Computed values

## monoclinic Ti8ZnSb2 [C2/m], (001) facet, 12.7 Å thick film
DFT-r2SCAN results
average nearest-neighbor distance: 2.780 Å
geometric slab thickness excluding atomic radii: 11.66 Å
min. internuclear distance: 2.708 Å

## trigonal PtNiAl3 [P3m1], neutral V_{Al} defect (site 1 of 9), cell size N_atoms = 45
DFT-PBEsol results
D(E) averaged from about 0.4 eV below to about 0.4 eV above EF: 0.283 states/eV per atom

## orthorhombic La2Ag3Ni [Pmm2]
OFR2 results
D(E) averaged from about 0.4 eV below to about 0.4 eV above EF: 0.718 states/eV per atom

## tetragonal WRh [P4/mmm], (110) facet, 7.7 Å thick film
DFT-r2SCAN results
work function φ: 4.7 eV

## orthorhombic NbPt2 [Immm]
DFT-r2SCAN results
D(E) averaged from about 0.4 eV below to about 0.4 eV above EF: 0.534 states/eV per atom

## VCu3O6 [Cmc21], (110) surface, 13.2 Å film
DFT-r2SCAN results
remark: doubtful: two programs disagree under PBEsol
magnetization M: 0.2 μ_B/atom

## orthorhombic V11Cr [Cmmm], (010) facet, 6.3 Å thick film
r2SCAN+rVV10 results
surface energy: 3.0 J/m^2

## tetragonal La2IrPd3Ga4 [P-4m2], neutral Pd_{i} defect, cell size N_atoms = 30
DFT-r2SCAN results
D(E) averaged from about 0.4 eV below to about 0.4 eV above EF: 0.544 states/eV per atom

## MgNbPt2 [P4/mmm]
WC results
remark: doubtful
mean magnitude of the group velocity on the Fermi surface: 5.877 10⁵ m/s

## tetragonal Sc2SbTe [P4/mmm]
r2SCAN+SOC results
D(E) averaged from about 0.2 eV below to about 0.2 eV above EF: 0.498 states/eV per atom
mean magnitude of the group velocity on the Fermi surface: 5.351 10⁵ m/s

## tetragonal BaMnRhP2 [I-4m2], neutral P_{Mn} defect, relative to the pure elements, supercell of 25 atoms
DFT-r2SCAN results
remark: doubtful: it includes the strain energy of another functional's geometry
defect formation energy: 2.0 eV

## rhombohedral ordered Sr0.5Ca0.5Sn3 [R-3m], (10-11) facet, 11.5 Å thick film
WC results
D(E) averaged from about 0.2 eV below to about 0.2 eV above EF: 0.393 states/eV per atom

## trigonal MnFePdNi [P3m1], (11-20) facet, 6.4 Å thick film
DFT-PBEsol results
remark: doubtful
surface energy: 2.4 J/m^2

## monoclinic KHfO3 [C2/c], (001) facet, 8.3 Å thick film
DFT-r2SCAN results
ionization energy: 5.5 eV

## rhombohedral Li4SrAs2 [R-3m], Si_{As} defect, substitution level 1/14
TASK results
remark: doubtful
M_tot per cell: 0.499 μ_B
maximum atom-resolved spin moment: 0.094 μ_B

## monoclinic ordered GaAs0.75Sb0.25 [Pm]
DFT-HSE06 results
cell length a: 6.728 Å
cell parameter along the b axis: 4.082 Å
unit-cell parameter c: 7.075 Å
volumetric mass density: 5.345 g cm⁻³
average nearest-neighbor distance: 2.478 Å
average bond length from Ga to its 4 closest atoms: 2.509 Å